Calculated properties

With DFT (PBEsol), we obtain for the (11-20) surface plane of trigonal NbLiO₃ (7.7 Å film) a mean nearest-neighbour distance of 1.878 Å, a slab thickness d between the centres of the outermost atoms of 7.935 Å and a shortest interatomic contact of 1.761 Å.

Calculations on the (11-20) surface plane of NiAs-type CrSb (6.0 Å film) with DFT (PBE) yield a mean nearest-neighbour distance of 2.698 Å, a slab thickness d between the centres of the outermost atoms of 4.009 Å and a shortest interatomic contact of 2.692 Å.

Calculations on the (001) surface of Al2Si2O7 (C2/c) (8.8 Å film) with r2SCAN meta-GGA yield a mean nearest-neighbour distance of 1.633 Å, a slab thickness d between the centres of the outermost atoms of 7.147 Å and a shortest interatomic contact of 1.586 Å.

With DFT (PBEsol), we obtain for the (110) surface of BeTe (F-43m) (7.9 Å film) a mean nearest-neighbour distance of 2.385 Å, a slab thickness d between the centres of the outermost atoms of 6.312 Å and a shortest interatomic contact of 2.367 Å.

Calculations on the (11-20) surface plane of CrTiC₂ (R-3m, no. 166) (5.9 Å film) with DFT (PBEsol) (remark: doubtful) yield a mean nearest-neighbour distance of 1.946 Å, a slab thickness d between the centres of the outermost atoms of 4.497 Å and a shortest interatomic contact of 1.859 Å.

With DFT (PBE), we obtain for the (100) surface plane of BiLa₄Sb (I4mm, no. 107) (9.4 Å film) a mean nearest-neighbour distance of 3.290 Å, a slab thickness d between the centres of the outermost atoms of 7.598 Å and a shortest interatomic contact of 3.217 Å.

Calculations on the (010) surface plane of Mo₄Ti (Fmmm, no. 69) (9.0 Å film) with DFT (PBE) yield a mean nearest-neighbour distance of 2.685 Å, a slab thickness d between the centres of the outermost atoms of 6.882 Å and a shortest interatomic contact of 2.658 Å.

Calculations on the (010) surface plane of Sn₈AuPd (C222, no. 21) (11.6 Å film) with DFT (PBEsol) yield a mean nearest-neighbour distance of 2.771 Å, a slab thickness d between the centres of the outermost atoms of 8.583 Å and a shortest interatomic contact of 2.731 Å.

Calculations on the (100) surface plane of ordered RuGe₀.₅Si₀.₅ (Pmn2₁, no. 31) (8.9 Å film) with DFT (PBEsol) yield a mean nearest-neighbour distance of 2.397 Å, a slab thickness d between the centres of the outermost atoms of 7.494 Å and a shortest interatomic contact of 2.315 Å.

Calculations on a two-dimensional structure of W₃S₄Se₂ (Cm, no. 8) (1 layer) with r2SCAN+D3(BJ) yield a mean nearest-neighbour distance of 2.432 Å, a thickness between the outermost atoms of 3.292 Å, a unit-cell parameter a of 3.215 Å and a b-axis length of 16.69 Å.

Calculations on the (11-20) surface plane of In₂NP (P3m1, no. 156) (5.8 Å film) with DFT (PBE) yield a mean nearest-neighbour distance of 2.237 Å, a slab thickness d between the centres of the outermost atoms of 4.719 Å and a shortest interatomic contact of 2.090 Å.

With DFT (PBE), we obtain for the (111) surface plane of Fe₃Ge (Pm-3m, no. 221) (10.5 Å film) a mean nearest-neighbour distance of 2.526 Å, a slab thickness d between the centres of the outermost atoms of 8.857 Å and a shortest interatomic contact of 2.498 Å.

Calculations on the (111) surface plane of vacancy-ordered double perovskite SnCs₂I₆ (20.0 Å film) with DFT (PBEsol) yield a mean nearest-neighbour distance of 3.122 Å, a slab thickness d between the centres of the outermost atoms of 16.67 Å and a shortest interatomic contact of 2.858 Å.

With DFT (PBE), we obtain for the (001) surface of FeNi2 (I4/mmm) (15.9 Å film) a mean nearest-neighbour distance of 2.484 Å, a slab thickness d between the centres of the outermost atoms of 14.01 Å and a shortest interatomic contact of 2.456 Å.

Calculations on a sheet of BAs (P63/mmc) (2 layers) with rev-vdW-DF2 yield a mean nearest-neighbour distance of 1.956 Å, a thickness between the outermost atoms of 3.713 Å and a mean layer spacing of 3.711 Å.

With DFT (PBEsol), we obtain for the (111) surface plane of Rh (Fm-3m, no. 225) (19.7 Å film) a mean nearest-neighbour distance of 2.658 Å, a slab thickness d between the centres of the outermost atoms of 17.38 Å and a shortest interatomic contact of 2.643 Å.

Calculations on the (100) surface of W3Ge2Si4 (Fmm2) (4.6 Å film) with DFT (PBEsol) yield a mean nearest-neighbour distance of 2.543 Å, a slab thickness d between the centres of the outermost atoms of 3.097 Å and a shortest interatomic contact of 2.475 Å.

With DFT (PBE), we obtain for the (010) surface plane of lautite (CuAsS) (Pnma, no. 62) (5.7 Å film) a mean nearest-neighbour distance of 2.222 Å, a slab thickness d between the centres of the outermost atoms of 4.092 Å and a shortest interatomic contact of 2.176 Å.

With DFT (PBEsol), we obtain for the (110) surface plane of cubic ZnS (11.4 Å film) a mean nearest-neighbour distance of 2.279 Å, a slab thickness d between the centres of the outermost atoms of 9.779 Å and a shortest interatomic contact of 2.246 Å.

With DFT (PBEsol), we obtain for the (10-10) surface plane of InLi₄Na₂Sb (R-3m, no. 166) (6.9 Å film) a mean nearest-neighbour distance of 2.829 Å, a slab thickness d between the centres of the outermost atoms of 7.525 Å and a shortest interatomic contact of 2.623 Å.

With DFT-LDA, we obtain for the (11-20) surface plane of ordered ZnS₀.₅Se₀.₅ (P3m1, no. 156) (7.7 Å film) a mean nearest-neighbour distance of 2.283 Å, a slab thickness d between the centres of the outermost atoms of 6.366 Å and a shortest interatomic contact of 2.211 Å.

Calculations on the (11-20) surface plane of SnCdTe₃ (R3m, no. 160) (4.4 Å film) with DFT (PBE) yield a mean nearest-neighbour distance of 2.854 Å, a slab thickness d between the centres of the outermost atoms of 2.680 Å and a shortest interatomic contact of 2.784 Å.

Calculations on the (010) surface plane of PdBa₂O₃ (Immm, no. 71) (8.3 Å film) with DFT (PBE) yield a mean nearest-neighbour distance of 2.247 Å, a slab thickness d between the centres of the outermost atoms of 6.651 Å and a shortest interatomic contact of 2.010 Å.

Calculations on the (010) surface plane of AlGa₃InAs₅ (Cm, no. 8) (8.3 Å film) with DFT (PBE) yield a mean nearest-neighbour distance of 2.493 Å, a slab thickness d between the centres of the outermost atoms of 6.847 Å and a shortest interatomic contact of 2.455 Å.

Calculations on the (11-20) surface plane of AgAu (R-3m, no. 166) (4.4 Å film) with DFT (PBE) yield a mean nearest-neighbour distance of 2.885 Å, a slab thickness d between the centres of the outermost atoms of 2.873 Å and a shortest interatomic contact of 2.866 Å.

Calculations on a two-dimensional structure of NbSSe (R3m, no. 160) (3 layers) with PBE+D3(BJ) yield a mean nearest-neighbour distance of 2.508 Å, a thickness between the outermost atoms of 15.47 Å and a mean layer spacing of 6.108 Å.

With r2SCAN meta-GGA, we obtain for the (100) surface plane of ordered Sc₀.₇₅In₀.₂₅N (I4/mmm, no. 139) (6.8 Å film) a mean nearest-neighbour distance of 2.221 Å, a slab thickness d between the centres of the outermost atoms of 4.593 Å and a shortest interatomic contact of 2.177 Å.

With DFT (PBE), we obtain for the (001) surface plane of orthorhombic MnP (Pnma, no. 62) (5.9 Å film) a mean nearest-neighbour distance of 2.284 Å, a slab thickness d between the centres of the outermost atoms of 5.177 Å and a shortest interatomic contact of 2.250 Å.

With r2SCAN meta-GGA, we obtain for the (11-20) surface plane of MgGeN₂ (R3m, no. 160) (4.8 Å film) a mean nearest-neighbour distance of 1.835 Å, a slab thickness d between the centres of the outermost atoms of 3.534 Å and a shortest interatomic contact of 1.725 Å.

With PBE+D3(BJ), we obtain for a two-dimensional structure of HfSe₂ (P6₃/mmc, no. 194) (2 layers) a mean nearest-neighbour distance of 2.691 Å, a thickness between the outermost atoms of 9.808 Å and a mean layer spacing of 6.436 Å.

With DFT (PBE), we obtain for the (10-10) surface plane of AlSc₂N₃ (P-3m1, no. 164) (5.4 Å film) a mean nearest-neighbour distance of 1.941 Å, a slab thickness d between the centres of the outermost atoms of 4.743 Å and a shortest interatomic contact of 1.818 Å.

Calculations on a two-dimensional structure of ordered Ti₀.₅Zr₀.₅Te₂ (P2/m, no. 10) (1 layer) with rev-vdW-DF2 yield a mean nearest-neighbour distance of 2.811 Å, a thickness between the outermost atoms of 3.614 Å, a unit-cell parameter a of 3.815 Å and a b-axis length of 6.675 Å.